| Compound | Space group | System | Method | Remark | Result |
|---|---|---|---|---|---|
| zincblende BeS | F$\bar{4}$3m, cubic | +2% (111) biaxial strain, out-of-plane dimension fixed | DFT-HSE06 | - | calculated lowest direct band-gap energy E$_{dir}$ 6.489 eV |
| Sr2MgSe3 | P-3m1 | - | DD-r²SCANH | - | calculated lowest direct band-gap energy E$_{dir}$ 4.026 eV |
| orthorhombic WBi$_{2}$O$_{6}$ | Aea2, orthorhombic | -2.25% strain along the [010] axis, no transverse cell relaxation | DFT-r2SCAN | doubtful: two programs disagree under PBEsol | calculated lowest direct band-gap energy E$_{dir}$ 2.435 eV |
| orthorhombic ScPO$_{4}$ | Cmmm, orthorhombic | - | DFT-PBEsol | - | calculated lowest direct band-gap energy E$_{dir}$ 1.215 eV |
| orthorhombic Bi$_{2}$SiO$_{5}$ | Cmc2$_{1}$, orthorhombic | under uniaxial strain of -1% in the [100] direction | DD-r²SCANH | - | calculated lowest direct band-gap energy E$_{dir}$ 4.748 eV |
| CdZn4Se4Te | R3m | -1.6% biaxial strain in the (11-20) plane | DFT-HSE06 | - | calculated lowest direct band-gap energy E$_{dir}$ 0.677 eV; strain-induced change in total energy 4.313 meV atom⁻¹; mean in-plane normal stress in the tension-positive convention -1.710 GPa |
| cubic PdCaTe | F$\bar{4}$3m, cubic | - | QSGW | - | calculated lowest direct band-gap energy E$_{dir}$ 0.901 eV |
| tetragonal Ag$_{4}$NaBr$_{5}$ | I4/mmm, tetragonal | - | DFT-HSE06 | - | calculated lowest direct band-gap energy E$_{dir}$ 3.543 eV |
| orthorhombic Zn$_{3}$MgSe$_{3}$Te | Amm2, orthorhombic | +1.5% biaxial strain parallel to (001) | GAM | - | calculated lowest direct band-gap energy E$_{dir}$ 1.090 eV |
| LuCuO2 | P63/mmc | -1.5% biaxial strain in the (10-10) plane, other dimensions held | DFT-HSE06 | - | calculated lowest direct band-gap energy E$_{dir}$ 4.072 eV |
| rhombohedral KCsBr$_{2}$ | R$\bar{3}$m, rhombohedral | at a pressure of 2 GPa | HSE12 | - | calculated lowest direct band-gap energy E$_{dir}$ 6.089 eV |
| Zn2OS | Cm | - | evGW0@r²SCAN | - | calculated lowest direct band-gap energy E$_{dir}$ 2.531 eV |